DFT results

| Crystal | Space group | Theory | Remark | Bulk modulus B_0 [GPa] |
|---|---|---|---|---|
| AgIn2AsS2 | I-4m2 | DFT (PBEsol) | - | 60 |
| FeRu3Al4 | P4/mmm | DFT (PBEsol) | - | 201 |
| LuSi2NbO8 | I-4m2 | PET-OMAD-S (machine-learned potential) | - | 209 |
| NbRhAu | I4mm | PET-OMat-S (machine-learned potential) | doubtful: the cell is unstable against strain in DFT | 183 |
| BiSeO | I4/mmm | DFT (LDA) | - | 84 |
| Rb2YScSe2S2 | P2/m | DFT (PBEsol) | - | 44 |
| Pt2AuCu3 | P4/mmm | DFT (PBEsol) | - | 207 |
| BaYPt2 | Amm2 | PET-MAD-S 1.6 (machine-learned potential) | - | 38 |